Relaxed structures from a DFT study of atomic F adsorbed on Ir(211) precovered with 11.0 O per nm²

They can include metastable forms and reference structures, such as a clean host or a free molecule. Learned potentials proposed many of the starting structures, and made any amorphous part.

A slab (Ir72O12), relaxed in rev-vdW-DF2 with the first 36 atoms held:
84
Lattice="10.5678 0 0 -2.1136 10.3543 0 0 0 25" pbc="T T F"
Ir 9.511 0.863 6
Ir 7.397 2.589 6
Ir 5.284 4.314 6
Ir 3.17 6.04 6
Ir 1.057 7.766 6
Ir -1.057 9.492 6
Ir 3.523 0 6.788
Ir 1.409 1.726 6.788
Ir -0.705 3.451 6.788
Ir 7.75 5.177 6.788
Ir 5.636 6.903 6.788
Ir 3.523 8.629 6.788
Ir 5.988 0.863 7.575
Ir 3.875 2.589 7.575
Ir 1.761 4.314 7.575
Ir -0.352 6.04 7.575
Ir 8.102 7.766 7.575
Ir 5.988 9.492 7.575
Ir 0 0 8.363
Ir 8.454 1.726 8.363
Ir 6.341 3.451 8.363
Ir 4.227 5.177 8.363
Ir 2.114 6.903 8.363
Ir 0 8.629 8.363
Ir 2.466 0.863 9.151
Ir 0.352 2.589 9.151
Ir 8.806 4.314 9.151
Ir 6.693 6.04 9.151
Ir 4.579 7.766 9.151
Ir 2.466 9.492 9.151
Ir 7.045 0 9.938
Ir 4.932 1.726 9.938
Ir 2.818 3.451 9.938
Ir 0.705 5.177 9.938
Ir -1.409 6.903 9.938
Ir 7.045 8.629 9.938
Ir 9.51 0.841 10.707
Ir 7.381 2.588 10.71
Ir 5.266 4.299 10.741
Ir 3.156 6.025 10.735
Ir 1.04 7.752 10.733
Ir -1.078 9.477 10.736
Ir 1.391 1.718 11.513
Ir 9.843 3.433 11.505
Ir 7.739 5.159 11.517
Ir 5.624 6.888 11.472
Ir 3.503 8.605 11.493
Ir 1.388 10.349 11.472
Ir 6.016 0.869 12.242
Ir 1.765 4.332 12.249
Ir 8.093 7.763 12.25
Ir 3.889 2.572 12.259
Ir -0.371 6.057 12.28
Ir 6.018 9.518 12.299
Ir 8.441 1.712 13.047
Ir 0.034 0.058 13.069
Ir 6.362 3.5 13.084
Ir 4.247 5.242 13.095
Ir 2.16 6.963 13.116
Ir 0.042 8.674 13.07
Ir 4.59 7.893 13.801
Ir 2.503 9.506 13.799
Ir 2.502 0.855 13.858
Ir 0.318 2.616 13.875
Ir 8.807 4.271 13.867
Ir 6.634 6.071 13.878
Ir 7.074 0.037 14.625
Ir 2.791 3.404 14.677
Ir 0.642 5.174 14.697
Ir 4.898 1.682 14.839
Ir 9.089 6.848 14.854
O -0.273 8.306 14.936
Ir 6.915 8.653 14.867
O 8.18 10.068 14.947
O 5.996 3.211 14.968
O 3.942 4.831 14.996
O 1.816 6.584 15.024
O 3.719 0.109 15.339
O 1.608 1.972 15.341
O 7.855 5.307 15.309
O 5.632 7.135 15.34
O -0.505 3.714 15.395
O 6.278 0.813 16.089
O 8.038 7.792 16.195

A slab (Ir72O12), relaxed in rev-vdW-DF2 with the first 36 atoms held:
84
Lattice="10.5678 0 0 -2.1136 10.3543 0 0 0 25" pbc="T T F"
Ir 9.511 0.863 6
Ir 7.397 2.589 6
Ir 5.284 4.314 6
Ir 3.17 6.04 6
Ir 1.057 7.766 6
Ir -1.057 9.492 6
Ir 3.523 0 6.788
Ir 1.409 1.726 6.788
Ir -0.705 3.451 6.788
Ir 7.75 5.177 6.788
Ir 5.636 6.903 6.788
Ir 3.523 8.629 6.788
Ir 5.988 0.863 7.575
Ir 3.875 2.589 7.575
Ir 1.761 4.314 7.575
Ir -0.352 6.04 7.575
Ir 8.102 7.766 7.575
Ir 5.988 9.492 7.575
Ir 0 0 8.363
Ir 8.454 1.726 8.363
Ir 6.341 3.451 8.363
Ir 4.227 5.177 8.363
Ir 2.114 6.903 8.363
Ir 0 8.629 8.363
Ir 2.466 0.863 9.151
Ir 0.352 2.589 9.151
Ir 8.806 4.314 9.151
Ir 6.693 6.04 9.151
Ir 4.579 7.766 9.151
Ir 2.466 9.492 9.151
Ir 7.045 0 9.938
Ir 4.932 1.726 9.938
Ir 2.818 3.451 9.938
Ir 0.705 5.177 9.938
Ir -1.409 6.903 9.938
Ir 7.045 8.629 9.938
Ir 9.504 0.855 10.736
Ir 7.391 2.581 10.736
Ir 5.277 4.306 10.736
Ir 3.163 6.032 10.736
Ir 1.05 7.757 10.736
Ir -1.063 9.483 10.736
Ir 1.399 1.713 11.502
Ir 9.853 3.439 11.503
Ir 7.739 5.165 11.502
Ir 5.626 6.891 11.503
Ir 3.513 8.616 11.502
Ir 1.399 10.342 11.503
Ir 5.995 0.871 12.226
Ir 3.881 2.596 12.225
Ir 1.768 4.322 12.226
Ir -0.346 6.048 12.225
Ir 8.108 7.773 12.226
Ir 5.995 9.499 12.226
Ir 0.031 0.038 13.102
Ir 8.485 1.764 13.102
Ir 6.372 3.489 13.102
Ir 4.258 5.215 13.103
Ir 2.144 6.94 13.103
Ir 0.031 8.667 13.103
Ir 2.482 0.883 13.863
Ir 0.369 2.609 13.863
Ir 8.823 4.335 13.864
Ir 6.711 6.06 13.863
Ir 4.595 7.787 13.863
Ir 2.483 9.511 13.863
Ir 4.919 1.71 14.682
Ir 2.806 3.437 14.682
Ir 0.693 5.162 14.682
Ir 9.147 6.888 14.682
Ir 7.033 8.613 14.682
Ir 4.919 10.339 14.683
O 8.191 1.404 15.024
O 6.078 3.13 15.024
O 3.965 4.856 15.023
O 1.85 6.582 15.024
O -0.263 8.308 15.024
O 8.191 10.033 15.023
O 3.748 0.278 15.365
O 1.635 2.004 15.366
O -0.478 3.729 15.366
O 7.976 5.455 15.367
O 5.862 7.18 15.365
O 3.749 8.906 15.367

A slab (Ir72O12), relaxed in rev-vdW-DF2 with the first 36 atoms held:
84
Lattice="10.5678 0 0 -2.1136 10.3543 0 0 0 25" pbc="T T F"
Ir 9.511 0.863 6
Ir 7.397 2.589 6
Ir 5.284 4.314 6
Ir 3.17 6.04 6
Ir 1.057 7.766 6
Ir -1.057 9.492 6
Ir 3.523 0 6.788
Ir 1.409 1.726 6.788
Ir -0.705 3.451 6.788
Ir 7.75 5.177 6.788
Ir 5.636 6.903 6.788
Ir 3.523 8.629 6.788
Ir 5.988 0.863 7.575
Ir 3.875 2.589 7.575
Ir 1.761 4.314 7.575
Ir -0.352 6.04 7.575
Ir 8.102 7.766 7.575
Ir 5.988 9.492 7.575
Ir 0 0 8.363
Ir 8.454 1.726 8.363
Ir 6.341 3.451 8.363
Ir 4.227 5.177 8.363
Ir 2.114 6.903 8.363
Ir 0 8.629 8.363
Ir 2.466 0.863 9.151
Ir 0.352 2.589 9.151
Ir 8.806 4.314 9.151
Ir 6.693 6.04 9.151
Ir 4.579 7.766 9.151
Ir 2.466 9.492 9.151
Ir 7.045 0 9.938
Ir 4.932 1.726 9.938
Ir 2.818 3.451 9.938
Ir 0.705 5.177 9.938
Ir -1.409 6.903 9.938
Ir 7.045 8.629 9.938
Ir 9.509 0.853 10.72
Ir 7.389 2.592 10.725
Ir 5.269 4.302 10.739
Ir 3.159 6.028 10.735
Ir 1.044 7.76 10.737
Ir -1.073 9.481 10.74
Ir 1.398 1.712 11.514
Ir 9.859 3.439 11.491
Ir 7.735 5.163 11.517
Ir 5.623 6.894 11.496
Ir 3.51 8.616 11.497
Ir 1.396 10.345 11.499
Ir 6.005 0.871 12.235
Ir 1.766 4.322 12.241
Ir -0.353 6.041 12.235
Ir 8.106 7.779 12.224
Ir 3.892 2.583 12.251
Ir 5.991 9.523 12.251
Ir 0.033 0.044 13.12
Ir 8.434 1.702 13.08
Ir 6.36 3.507 13.093
Ir 4.245 5.237 13.096
Ir 2.139 6.944 13.096
Ir 0.037 8.674 13.113
Ir 2.516 0.876 13.855
Ir 0.306 2.598 13.873
Ir 8.82 4.269 13.871
Ir 6.686 6.111 13.855
Ir 4.591 7.825 13.861
Ir 2.468 9.489 13.888
Ir 7.091 0.04 14.609
Ir 2.807 3.424 14.679
Ir 0.672 5.137 14.688
Ir 9.128 6.881 14.669
Ir 7.022 8.669 14.688
Ir 4.927 1.785 14.835
O 6.015 3.337 14.981
O 3.94 4.872 15.002
O 1.829 6.557 15.01
O -0.277 8.289 15.023
O 8.241 10.027 15.051
O 1.617 1.983 15.329
O 7.952 5.44 15.324
O 3.641 8.769 15.339
O 3.726 0.247 15.358
O -0.495 3.713 15.401
O 5.856 7.22 15.37
O 6.359 1.041 16.018

A slab (Ir72O12), relaxed in rev-vdW-DF2 with the first 36 atoms held:
84
Lattice="10.5678 0 0 -2.1136 10.3543 0 0 0 25" pbc="T T F"
Ir 9.511 0.863 6
Ir 7.397 2.589 6
Ir 5.284 4.314 6
Ir 3.17 6.04 6
Ir 1.057 7.766 6
Ir -1.057 9.492 6
Ir 3.523 0 6.788
Ir 1.409 1.726 6.788
Ir -0.705 3.451 6.788
Ir 7.75 5.177 6.788
Ir 5.636 6.903 6.788
Ir 3.523 8.629 6.788
Ir 5.988 0.863 7.575
Ir 3.875 2.589 7.575
Ir 1.761 4.314 7.575
Ir -0.352 6.04 7.575
Ir 8.102 7.766 7.575
Ir 5.988 9.492 7.575
Ir 0 0 8.363
Ir 8.454 1.726 8.363
Ir 6.341 3.451 8.363
Ir 4.227 5.177 8.363
Ir 2.114 6.903 8.363
Ir 0 8.629 8.363
Ir 2.466 0.863 9.151
Ir 0.352 2.589 9.151
Ir 8.806 4.314 9.151
Ir 6.693 6.04 9.151
Ir 4.579 7.766 9.151
Ir 2.466 9.492 9.151
Ir 7.045 0 9.938
Ir 4.932 1.726 9.938
Ir 2.818 3.451 9.938
Ir 0.705 5.177 9.938
Ir -1.409 6.903 9.938
Ir 7.045 8.629 9.938
Ir 9.505 0.851 10.684
Ir 7.382 2.58 10.723
Ir 5.276 4.295 10.741
Ir 3.154 6.017 10.733
Ir 1.042 7.742 10.739
Ir -1.066 9.479 10.734
Ir 1.394 1.723 11.495
Ir 9.848 3.427 11.511
Ir 7.75 5.161 11.515
Ir 5.629 6.883 11.471
Ir 3.501 8.611 11.489
Ir 1.385 10.344 11.482
Ir 8.092 7.773 12.235
Ir 6.014 9.523 12.246
Ir 6 0.887 12.274
Ir 3.872 2.565 12.292
Ir 1.79 4.302 12.302
Ir -0.354 6.046 12.269
Ir 8.459 1.697 13.06
Ir 6.374 3.497 13.08
Ir 4.26 5.242 13.058
Ir 2.185 6.953 13.103
Ir 0.053 8.648 13.093
Ir 8.425 10.332 13.081
Ir 4.632 7.906 13.808
Ir 2.53 9.515 13.8
Ir 2.394 0.798 13.878
Ir 0.308 2.521 13.871
Ir 8.813 4.308 13.866
Ir 6.651 6.077 13.895
Ir 7.128 0.033 14.615
Ir 7.008 8.771 14.624
Ir 0.697 5.098 14.688
Ir -1.379 6.866 14.796
O 6.06 3.184 14.945
Ir 2.74 3.341 14.868
O 3.932 4.821 14.903
Ir 4.923 1.649 14.999
O 1.875 6.517 14.992
O -0.062 8.221 14.969
O 3.673 0.042 15.307
O 7.921 5.409 15.337
O 5.642 7.118 15.329
O 1.459 1.811 15.354
O -0.516 3.675 15.364
O 8.177 8.176 15.943
O 6.358 0.743 16.124
O 3.791 2.596 16.291
